At the r²SCAN level, HfV3O8 [Immm, no. 71] (remark: doubtful: the cell and its end members may not have kept one structure) shows an energy of mixing from VO2 and HfO2 in the P42/mnm structure of 56.13 meV/atom.
According to AM05, Hf3VO8 [Immm] (remark: doubtful: it includes the strain energy of another functional's geometry) has an energy of mixing from VO2 and HfO2 in the P42/mnm structure of 70.17 meV/atom.